r2SCANh run on Ba31CaTi7SiN32 (P1) finished: calculated band gap = 1.8 eV